First-principles data

Task: estimate the r2SCAN+rVV10 with PBEsol's Born charges and ε∞ result for rutile TiO₂ with 2 Ti replaced by Mg and 2 oxygen vacancies in a supercell of 8 formula units (lowest in energy of the configurations sampled, zero-stress P1 structure, undistorted rutile axes a ≤ b, monodomain at 0 K with strain held fixed) (remark: this method missed its lab check; the rutile cell is probably only metastable; undoped rutile TiO2 comes out much too soft).
Answer: Tr(ε_static)/3 23.1, εa(0) 24.8, b-axis static k value 25.6 and c-axis static dielectric constant 19.1

Q: What does transition-state theory on optB88-vdW//r2SCAN+rVV10 give for the reaction Mo(CO)6 → Mo(CO)5* + CO on Si(100)-(2×1), with one Cl on each dimer atom (1.18 nm² cell, gas at 10 Pa) (remark: r2SCAN+rVV10 missed its lab check on sticking probabilities)?
A: The log10 of net reaction events per site per second at 150 °C, disregarding competing reactions is -12.2, the log10 of net reaction events per site per second at 250 °C, disregarding competing reactions is -9.7, the log10 of net reaction events per site per second at 350 °C, disregarding competing reactions is -7.9 and the log10 of net reaction events per site per second at 450 °C, disregarding competing reactions is -6.6.

Q: What does rev-vdW-DF2 give for H abstraction from NH₃* forming NH₂* and H* on Ir(111) functionalized with 1.9 acac per nm² (1.61 nm² cell, acac: acetylacetonate) (remark: not checked against measurements)?
A: The surface reaction energy ΔE, each adsorbate in its own cell is 0.58 eV.

Task: estimate the HSE06 on r2SCAN geometries result for an O atom (bonded to 1 Ga and 2 Zn; 3.15 Å from the defect) at interstitial H (charge -1; as a hydroxyl; nearest metals Ga at 2.4 Å, Zn at 2.5 Å, Zn at 2.5 Å, In at 2.6 Å and Ga at 2.8 Å) in amorphous mixed oxide of indium, gallium and zinc in the atomic proportions 1:2:1 (remark: such values missed their lab check; a learned potential made the glass; metals trap two of the electrons, and in HSE06 such forms are almost never as stable as charge +1).
Answer: ¹⁷O quadrupole coupling C_Q (eQV_zz/h) 5.28 MHz